Computed values

r²SCAN+rVV10 run on Cs₂Ba₂Te₃ [#199] finished: G = 15 GPa, E = 37 GPa
r²SCAN run on MgHg₈Zn₃S₁₂ [#42] finished: G = 19 GPa, E = 51 GPa
r²SCAN+rVV10 run on LaReB₄ [#55] finished: G = 178 GPa, E = 418 GPa
r²SCAN+rVV10 run on BaHf₆N₈ [#10] finished: G = 94 GPa, E = 239 GPa
r²SCAN run on CuFe₆Cr₂Te₆ [#2] finished: G = 20 GPa, E = 53 GPa
r²SCAN run on Nb₅Re₃ [#229] finished: G = 115 GPa, E = 299 GPa
r²SCAN run on Nd₂MgSiO₆ [#148] finished: G = 101 GPa, E = 257 GPa
r²SCAN run on YNiSi [#62] finished: G = 66 GPa, E = 167 GPa
r²SCAN run on Pt2NiGa [P4/mmm] finished: G = 93 GPa, E = 244 GPa
r²SCAN run on Ba₅TaMo₄O₉F₂₁ [#1] finished: G = 25 GPa, E = 61 GPa
PBEsol run on La₆AsS₅ [#12] finished: G = 44 GPa, E = 113 GPa
PBEsol run on Ti6Ni17Ge4Si3 [I4mm] finished: G = 88 GPa, E = 231 GPa
r²SCAN run on YScC [#146] finished: G = 44 GPa, E = 111 GPa
r²SCAN+rVV10 run on Li2Ge(OH)6 [P-3] finished: G = 28 GPa, E = 71 GPa
r²SCAN run on CsSc₃O₅ [#47] finished: G = 43 GPa, E = 111 GPa
r²SCAN+rVV10 run on Mg5N2Te2 [Pbam] finished: G = 49 GPa, E = 121 GPa
r²SCAN run on LuSc₂SbO₇ [#63] finished: G = 108 GPa, E = 271 GPa
r²SCAN+rVV10 run on LiSr₂BiTe [#194] finished: G = 26 GPa, E = 61 GPa
r²SCAN run on NaBi [#123] finished: G = 15 GPa, E = 39 GPa
r²SCAN+D4 run on Ti(PO3NH3)(PO4) [P3] finished: G = 35 GPa, E = 81 GPa
r²SCAN run on Ba₂NdBiO₆ [#14] finished: G = 52 GPa, E = 136 GPa
r²SCAN run on VO2F [Cc] finished: G = 42 GPa, E = 85 GPa
r²SCAN run on CaNi₂Si₂ [#139] finished: G = 63 GPa, E = 159 GPa
r²SCAN run on TiAs [P63/mmc] finished: G = 73 GPa, E = 183 GPa
r²SCAN run on Cu2Ta4O11 [C2/c] finished: G = 47 GPa, E = 130 GPa
r²SCAN run on takedaite (Ca₃(BO₃)₂) finished: G = 39 GPa, E = 102 GPa
r²SCAN+U run on La₃MgAlO₇ [#173] finished: G = 58 GPa, E = 149 GPa
r²SCAN run on Fe₅Sn₇ [#107] finished: G = 40 GPa, E = 99 GPa
r²SCAN run on NiRh2 [P63/mmc] finished: G = 98 GPa, E = 259 GPa
r²SCAN run on NaMgZnAlTe₄ [#7] finished: G = 12 GPa, E = 32 GPa
r²SCAN+rVV10 run on P₂₀S₃ [#7] finished: G = 15 GPa, E = 39 GPa
r²SCAN run on LuZrN₂ [#51] finished: G = 166 GPa, E = 398 GPa